Simulation summary

formula; functional; remark; φBp [eV]
AlCd on amorphous SiO2; r2SCAN with HSE06 band edges; "a learned potential made the glass; doubtful"; 5.24
Bi3Nb deposited on amorphous Al2O3; r2SCAN with HSE06 band edges; "a learned potential made the glass; doubtful"; 4.16